First-principles data

CaMg2P2 [P-3m1] by an independent-particle absorption spectrum (r²SCAN, shifted to G0W0's gap) → computed offset of the absorption edge above E_g 1.00 eV, birefringence at 589 nm 0.060, refractive index at 589 nm 2.72
Cd11Ge2Te11 [Pmm2] by an independent-particle absorption spectrum (r²SCAN+rVV10, shifted to HSE06's gap) → computed offset of the absorption edge above E_g 0.15 eV, birefringence at 589 nm 0.273, refractive index at 589 nm 3.22
Sr2PdO3 [Immm] by an independent-particle absorption spectrum (r²SCAN, shifted to HSE06's gap) → computed offset of the absorption edge above E_g 1.44 eV, birefringence at 589 nm 0.227, refractive index at 589 nm 2.23
Cu12Ti4SiO16 [I23] by an independent-particle absorption spectrum (r²SCAN, shifted to HSE06's gap) → computed offset of the absorption edge above E_g 0.27 eV, birefringence at 589 nm 0.000, refractive index at 589 nm 1.92
In2GaAsS3 [P3m1] by an independent-particle absorption spectrum (r²SCAN, shifted to HSE06's gap) → computed offset of the absorption edge above E_g 0.32 eV, birefringence at 589 nm 0.223, refractive index at 589 nm 3.03
Mg2BeP2 [P3m1] by an independent-particle absorption spectrum (r²SCAN, shifted to G0W0's gap) → computed offset of the absorption edge above E_g 1.35 eV, birefringence at 589 nm 0.326, refractive index at 589 nm 3.02
TaBO4 [I41/a], gap: HSE06, wavelength: 400, thickness: 500 by an independent-particle absorption spectrum (r²SCAN, shifted to HSE06's gap) → computed offset of the absorption edge above E_g 0.17 eV, refractive index at 400 nm 2.32, birefringence at 400 nm 0.104
W15Te6Se10S14 [Cm] by an independent-particle absorption spectrum (r²SCAN, shifted to HSE06's gap) → computed offset of the absorption edge above E_g 1.18 eV, birefringence at 589 nm 1.085, refractive index at 589 nm 4.27